{"compound": "HfO2(-111) (monoclinic, hydroxylated, 2.3 terminal OH + 2.3 bridging OH + 2.3 H2O per nm²)", "system": "C atom (in C5H7O2; bonded to 3 H and C; C-C 1.50 Å) of reacted acetylacetone (enol) (split into C5H7O2 (on Hf) and H (on O)), coverage 0.76 × 10¹⁴ cm⁻²", "method": "r²SCAN+rVV10", "remark": "other products may be lower", "length of the C–H bond [Å]": 1.09, "vertical position with respect to the top non-H surface atom prior to adsorption [Å]": 3.6}
{"compound": "hydroxylated alpha-phase Al2O3 (0001) with 15.3 × 10¹⁴ bridging OH groups per cm²", "system": "C atom (bonded to H and 3 C; one of 3 alike) of intact adsorbed Al(iBu)3, coverage 0.73 × 10¹⁴ cm⁻²", "method": "r²SCAN+rVV10", "length of the C–H bond [Å]": 1.10, "length of the shortest carbon–carbon bond [Å]": 1.53, "largest bonded C–C distance [Å]": 1.54, "vertical position with respect to the top non-H surface atom prior to adsorption [Å]": 2.9}